* low quartz (SiO2), C_{O}, total magnetic moment 1 μB for q = +1 and 2 μB for q = 0, metastable configuration at q = 0: r²SCAN (remark: one charge is never the lowest (negative U); this method missed its lab check) transition level ε(1+/0) measured from the VBM 4.01 eV, transition level ε(1+/0) measured down from the CBM 2.60 eV
* hexagonal BN, Se_{N}: G0W0 from r2SCAN + r2SCAN+rVV10 relaxation energies (remark: the host's gap may be too narrow; not converged with the cell's size; not checked against measurements) transition level ε(1+/0) measured from the VBM 4.23 eV, transition level ε(0/1−) measured from the VBM 4.64 eV
* interstitial Ru in amorphous Ga2O3, ensemble mean over amorphous models, lowest-energy site in each: r²SCAN (remark: not checked against measurements; a learned potential made the glass; an electronic state is unsure) transition level ε(3+/1+) measured from the VBM 1.91 eV
* wurtzite GaN, Rh_{i}, total spin moment of 0 μB in the +3 charge state and 1 μB in the +2 charge state: r²SCAN (remark: this method missed its lab check) transition level ε(3+/2+) measured from the VBM 0.53 eV, transition level ε(3+/2+) measured down from the CBM 1.84 eV
* oxygen interstitial (O_i) in a-In-Ga-Zn-O with In:Ga:Zn = 2:1:2, at a site where it rests at charge 0 as a peroxide ion, with O bonded to Zn at 1.99 Å, Zn at 2.05 Å, and O bonded to Ga at 2.10 Å, In at 2.24 Å, Zn at 2.25 Å: r²SCAN (remark: a learned potential made the glass; not checked against measurements, and a related check on crystals missed; one site in one model) transition level ε(0/2−) measured from the VBM 0.55 eV
* Sn-substitutional Cd in freestanding ML 1T-SnS2: rev-vdW-DF2 (remark: such values missed their lab check) transition level ε(1+/0) measured from the VBM 0.31 eV, transition level ε(1+/0) measured down from the CBM 1.18 eV, ε(+1/0) − E_vac -6.64 eV, transition level ε(0/2−) measured from the VBM 1.30 eV, transition level ε(0/2−) measured down from the CBM 0.19 eV, ε(0/-2) − E_vac -5.65 eV
* an adatom of Ge on free-standing monolayer GeS (puckered): HSE06 (remark: an unsure charge correction; such values missed their lab check) transition level ε(0/1−) measured from the VBM 2.24 eV, transition level ε(0/1−) measured down from the CBM 0.22 eV, ε(0/-1) − E_vac -3.35 eV, transition level ε(1−/2−) measured from the VBM 2.51 eV, transition level ε(1−/2−) measured down from the CBM -0.05 eV, ε(-1/-2) − E_vac -3.08 eV
* rock salt MgO, Cl_{i}: DD-RSH-CAM (remark: a lower state may be missing; the guest may have taken a host atom's site; the host's gap may be too wide; this method missed its lab check) transition level ε(1+/1−) measured from the VBM 5.94 eV, transition level ε(1+/1−) measured down from the CBM 2.59 eV
* Si-I, Te_{Si}, lowest-energy configuration for each charge state: HSE06 transition level ε(2+/1+) measured from the VBM 0.72 eV, dε(+2/+1)/dP, referenced to the VBM -7 meV/GPa, d(EC − ET)/dp, +2/+1 level -10 meV/GPa; vs experiment: Si (Fd-3m): defect level above the valence band 0.73 eV (for Te, double donor, Te+/Te2+ (A-center), optical threshold, approximate, photo-ESR)
* 4H-SiC (P63mc), La on Si's site, on the 2a site with 4 C neighbours at a mean 1.88 Å: DD-RSH-CAM (remark: less sure for a partly filled d or f shell; this method missed its lab check) transition level ε(2+/1+) measured from the VBM 0.32 eV, transition level ε(2+/1+) measured down from the CBM 3.02 eV, transition level ε(1+/0) measured from the VBM 0.74 eV, transition level ε(1+/0) measured down from the CBM 2.59 eV, transition level ε(0/1−) measured from the VBM 1.23 eV, transition level ε(0/1−) measured down from the CBM 2.11 eV
* Cl-on-N defect at an inner N position in a single layer of MoSi2N4 in vacuum: r2SCAN+rVV10 (remark: such values missed their lab check) transition level ε(1+/0) measured from the VBM 0.57 eV, transition level ε(1+/0) measured down from the CBM 1.33 eV, ε(+1/0) − E_vac -4.90 eV
* C_Se–V_Se complex with the vacancy across the layer in free-standing monolayer 2H-WSe2: dielectric-dependent range-separated hybrid r2SCAN (remark: such values missed their lab check) transition level ε(0/1−) measured from the VBM 1.90 eV, transition level ε(0/1−) measured down from the CBM 0.68 eV, ε(0/-1) − E_vac -3.87 eV
* monoclinic InGaZnO4 (P2/m, #10), N_{O}, ordered cation arrangement, at the O site with 2 Ga and 2 Zn nearest neighbours, mean distance 1.99 Å, net magnetization 1 μB in charge state +2 and 2 μB in charge state +1, metastable structure in charge state +1: r²SCAN (remark: one charge is never the lowest (negative U); a lower electronic state was found; one charge would lose its carrier to a band; this method missed its lab check) transition level ε(2+/1+) measured from the VBM 2.06 eV, transition level ε(2+/1+) measured down from the CBM -0.27 eV
* monoclinic ZrO2 (P21/c), Cr on Zr's site, net spin 0 μB at charge +2 and 1 μB at charge +1: HSE06 (remark: the same atoms are lower as another defect; the spin is unsure; the host itself traps this carrier about as well) transition level ε(2+/1+) measured from the VBM 0.47 eV, transition level ε(2+/1+) measured down from the CBM 4.82 eV
* Fe on W's site beside a vacancy of S in free-standing monolayer 2H-WS2: rev-vdW-DF2 (remark: such values missed their lab check) transition level ε(0/1−) measured from the VBM 1.48 eV, transition level ε(0/1−) measured down from the CBM 0.39 eV, ε(0/-1) − E_vac -4.45 eV, transition level ε(1−/2−) measured from the VBM 2.89 eV, transition level ε(1−/2−) measured down from the CBM -1.02 eV, ε(-1/-2) − E_vac -3.04 eV
* monoclinic ordered In0.125Al0.875N (Cm, #8), Ti_{In}, alloy with ordered site occupancies: HSE06 (remark: less sure for a partly filled d or f shell; the host's gap may be too narrow; this method missed its lab check) transition level ε(1+/0) measured from the VBM 3.57 eV, transition level ε(1+/0) measured down from the CBM 0.98 eV